Hf(CpH)Cp adsorbed on Hf/N-terminated HfN(100) was studied in rev-vdW-DF2 (remark: this method missed its lab check), where its formation energy (against Hf(s), CH4(g) and H2(g)) equals 9.21 eV. Within rev-vdW-DF2, the band of the bend of CH bonded to two C and O (mixed with the umbrella of CH3 bonded to C; 2 modes per cell) at the reacting site after the step O-SiMe3* + AlMe2(OiPr) → O-AlMe(OiPr)* + SiMe4 (earlier: SiMe3(NMe2) binds at O-H and loses NMe2 as HNMe2) on hydroxylated α-cristobalite SiO2(101) (single silanols, 4.9 OH/nm²) (in-plane cell area of 1.6 nm²) (remark: such values missed their lab check in r2SCAN+rVV10; the product may have lower forms) is found to have a harmonic wavenumber (intensity-weighted mean) of 1331 cm-1. The complex formed by an O vacancy and substitutional W on the Hf site in HfZrO4 (HZO) (Pc, No. 7) (polar orthorhombic phase, Hf and Zr in alternate (001) planes, charge -1, spin 1/2, on the O site with 1 Hf and 2 Zr at a mean 2.11 Å, about C1 symmetry, nucleus: O with 2 Zr at 2.02 to 2.19 Å and 1 Hf at 2.11 Å, 3.56 Å from the atom with the most spin) was studied in PBEsol on HSE06 geometries (remark: this charge is never the stable one; the ground state is unsure), where its isotropic ¹⁷O hyperfine coupling a equals -4.57 MHz, its axial ¹⁷O hyperfine coupling b (A∥ = a + 2b) equals -1.84 MHz, its quadrupole coupling eQVzz/h of ¹⁷O equals 1.22 MHz and its net spin on the atom (in its Voronoi cell) equals 0.019 electrons. An In atom (bonded to 5 O at 2.05 to 2.29 Å) in a-InGaZnO (In:Ga:Zn = 5:1:3) (defect-free quenched configuration #6) was studied in HSE06 on r²SCAN geometries (remark: such values missed their lab check, which had only other elements; a learned potential made the glass), where its quadrupole coupling C_Q of ¹¹⁵In equals 375 MHz. A Si dangling bond (backed by three Si, a model of the Pb1 centre) near the interface of SiO2 on Si(001) (model 2) (1.1 Å into the Si from interface 2, total charge 0, reaction: Si• + H2O → Si-OH + H) was studied in r2SCAN (remark: one path at one site in one model; the released atom ends up bonded, not free; only H's modes are counted; not checked against measurements), where its zero-point correction to the forward barrier (with hydrogen) equals -0.206 eV, its zero-point correction to the forward barrier (with deuterium) equals -0.145 eV, its zero-point correction to the reverse barrier (with hydrogen) equals -0.067 eV, its zero-point correction to the reverse barrier (with deuterium) equals -0.047 eV, its zero-point correction to the reaction energy (with hydrogen) equals -0.138 eV and its zero-point correction to the reaction energy (with deuterium) equals -0.098 eV. Within RPBE, a single adatom of Sb at a step of type A (square microfacet) on Co(0001) (remark: not checked against measurements) is found to have an adsorption energy at the step's foot, from the free atom (negative if bound) of -3.969 eV. the gas-phase abstraction InF3 + GeH3 → InF2 + GeH3F was studied in PBE0-D3(BJ)//ωB97X-D3(BJ), where its reaction enthalpy at 298 K equals -108.7 kJ/mol. Pt in an interstitial position in zinc-blende cadmium sulfide (F-43m, No. 216) (using elemental reference phases for the atomic chemical potentials) was studied in rev-vdW-DF2 with HSE06 band edges (remark: a lower state may be missing; not checked against measurements), where its formation energy with Fermi level in mid gap equals 1.80 eV and its most stable charge with Fermi level in mid gap equals 0.00 e.